Simulation summary

Task: estimate the LDA result for NaLi2Sn in Fm-3m (compare: mixture).
Answer: calculated LDA band gap 0.00 eV

Q: What does LDA give for Ta3Al2 in Cmmm (compare: mixture)?
A: The calculated LDA band gap is 0.00 eV.